Computed values

At the transition-state theory on ωB97M-V//r2SCAN+rVV10 level, the reaction O-H* + RuCpEt(CO)2 → O-Ru(C5H5)(CO)2* + C2H6 (RuCpEt(CO)2 = dicarbonyl(cyclopentadienyl)(ethyl)ruthenium) at a full inhibitor layer of bis(dimethylamino)dimethylsilane (bound by SiMe2(NMe2)2 + H* → SiC4H12N* + C2H7N; 0.7 per nm²) on SiOCH model surface of methylated a-SiO2 (2.8 Si-CH3/nm², 1.4 OH/nm²) (10 Pa gas pressure, 1.45 nm² cell) (remark: not checked against measurements; an unconfirmed saddle; one patch of a glass that a learned potential made; the slab may have a lower form; with estimated vibrations) shows a log10 of the rate constant from the adsorbed state in s⁻¹ at 250 °C of -8.2.
According to transition-state theory on optB88-vdW//r2SCAN+rVV10, the reaction [C4H9S]* + HfCl4 → Cl* + [C4H9S]HfCl3 at a full inhibitor layer of butanethiol (bound by BuSH + OH* → C4H9S* + H2O; 5.7 per nm²), less one molecule per cell, on wurtzite CoO(0001) with 5.7 bridging OH per nm² (a model of cobalt's native oxide) (1.40 nm² cell, gas at 10 Pa) (remark: not checked against measurements; from a constrained structure, not a true saddle; the constraint may raise the top; the products lie above the transition state; this method nearly closes the oxide's gap; with estimated vibrations) has a log10 of the rate constant from the adsorbed state in s⁻¹ at 250 °C of -0.5.
According to transition-state theory on HSE06-D3(BJ)//r2SCAN+rVV10, the reaction HfI4 → HfI3* + I* on amorphous Si3N4 with 4.3 NH2 and 4.3 NH per nm² (1.16 nm² cell, gas at 10 Pa) (remark: r2SCAN+rVV10 missed its lab check on sticking probabilities; includes a surface proton's move; its edge-sharing tetrahedra may be unusually reactive; one patch of a glass that a learned potential made; the saddle may be that of another motion; the slab has a lower form; with estimated vibrations) has a log10 of the rate constant from the adsorbed state in s⁻¹ at 250 °C of -6.7.
According to transition-state theory on rev-vdW-DF2//r2SCAN+rVV10, the reaction [C2H3O2]* + Hf(NMe2)4 → NMe2* + [C2H3O2]Hf(NMe2)3* (Hf(NMe2)4 = tetrakis(dimethylamido)hafnium) at a full inhibitor layer of acetic acid (bound by AcOH → C2H3O2* + H*; 3.2 per nm²), less one molecule per cell, on clean C54-TiSi2(001) (10 Pa gas pressure, 1.57 nm² cell) (remark: not checked against measurements; an unconfirmed saddle; the slab has a lower form; with estimated vibrations) has a log10 of the rate constant from the adsorbed state in s⁻¹ at 250 °C of -0.9.
According to transition-state theory on rev-vdW-DF2//r2SCAN+rVV10, the reaction [C4H12NSi]H* + MoCl5 → [C4H12NSi]MoCl4* + HCl at a full inhibitor layer of bis(dimethylamino)dimethylsilane (bound by SiMe2(NMe2)2 + 2 H* → SiC4H13N* + C2H7N; 2.0 per nm²), less one molecule per cell, on amorphous WO3 with 4.1 OH/nm² (model of the native oxide on W) (10 Pa gas pressure, 1.46 nm² cell) (remark: not checked against measurements; from a constrained structure, not a true saddle; one patch of a glass that a learned potential made; with estimated vibrations) has a log10 of the rate constant from the adsorbed state in s⁻¹ at 400 °C of -12.7.
At the transition-state theory on optB88-vdW//r2SCAN+rVV10 level, the reaction Mo(PhEt)2 → C16H19Mo* + H* (by C-H scission; Mo(PhEt)2 = bis(ethylbenzene)molybdenum) at a full inhibitor layer of acetic acid (bound by AcOH → C2H3O2* + ½ H2; 7.4 per nm²) on clean (110) facet of W (10 Pa gas pressure, 1.48 nm² cell) (remark: not checked against measurements; a structure isn't fully relaxed; from a constrained structure, not a true saddle; the inhibitors move aside, over an unknown barrier; with estimated vibrations) shows a log10 of the rate constant from the adsorbed state in s⁻¹ at 250 °C of -35.9.
At the transition-state theory on optB88-vdW//r2SCAN+rVV10 level, the reaction O-[C3H7Cl2Si]* + MoCl5 → O-MoCl4* + [C3H7Cl2Si]Cl at a full inhibitor layer of trichloro(propyl)silane (bound by Si(nPr)Cl3 + H* → SiC3H7Cl2* + HCl; 2.7 per nm²), less one molecule per cell, on amorphous Al2O3 surface with an OH density of 7.2 nm⁻² (10 Pa gas pressure, 1.11 nm² cell) (remark: not checked against measurements; an unconfirmed saddle; one patch of a glass that a learned potential made; the slab has a lower form; with estimated vibrations) shows a log10 of the rate constant from the adsorbed state in s⁻¹ at 400 °C of 1.0.
At the transition-state theory on rev-vdW-DF2//r2SCAN+rVV10 level, the reaction [C5H14NSi]* + Ta(NtBu)(NMe2)3 → NMe2* + [C5H14NSi]Ta(NtBu)(NMe2)2* (Ta(NtBu)(NMe2)3 = (tert-butylimido)tris(dimethylamido)tantalum) at a full inhibitor layer of (dimethylamino)trimethylsilane (bound by SiMe3(NMe2) → SiC5H14N* + ½ H2; 1.9 per nm²) on bare Ru(0001) (1.57 nm² cell, gas at 10 Pa) (remark: not checked against measurements; from a constrained structure, not a true saddle; with estimated vibrations) shows a log10 of the rate constant from the adsorbed state in s⁻¹ at 250 °C of -16.6.
According to transition-state theory on HSE06-D3(BJ)//r2SCAN+rVV10, the reaction O-H* + MoO2Cl2 → O-MoOCl2(OH)* on amorphous HfO2 with 6.7 OH per nm² (1.19 nm² cell, gas at 10 Pa) (remark: r2SCAN+rVV10 missed its lab check on sticking probabilities; a higher saddle may lie on the way; one patch of a glass that a learned potential made; with estimated vibrations) has a log10 of the rate constant from the adsorbed state in s⁻¹ at 250 °C of 11.5.
According to transition-state theory on optB88-vdW//r2SCAN+rVV10, the reaction MoO2Cl2 → MoO2Cl* + Cl* at a full inhibitor layer of 1,2,4-triazole (bound by triazole → C2H2N3* + ½ H2; 5.6 per nm²), less one molecule per cell, on bare TiN(100) (1.78 nm² cell, gas at 10 Pa) (remark: not checked against measurements; its electronic state is in doubt; with estimated vibrations) has a log10 of the rate constant from the adsorbed state in s⁻¹ at 400 °C of 9.2.
According to transition-state theory on HSE06-D3(BJ)//r2SCAN+rVV10, the reaction GeCl4 → GeCl3* + Cl* (opening one of the surface's Si-Si bonds) on Si(100)-(2×1):H with one H per dimer atom (10 Pa gas pressure, 1.18 nm² cell) (remark: r2SCAN+rVV10 missed its lab check on sticking probabilities; from a constrained structure, not a true saddle; with estimated vibrations) has a log10 of the rate constant from the adsorbed state in s⁻¹ at 250 °C of -2.7.
At the transition-state theory on rev-vdW-DF2//r2SCAN+rVV10 level, the reaction MoCl5 → MoCl4* + Cl* at a full inhibitor layer of butylphosphonic acid (bound by BuPO3H2 + OH* → PC4H10O3* + H2O; 3.4 per nm²) on amorphous TiO2 surface with an OH density of 4.1 nm⁻² (10 Pa gas pressure, 1.46 nm² cell) (remark: not checked against measurements; a higher saddle may lie on the way; an unconfirmed saddle; one patch of a glass that a learned potential made; with estimated vibrations) shows a log10 of the rate constant from the adsorbed state in s⁻¹ at 400 °C of 0.0.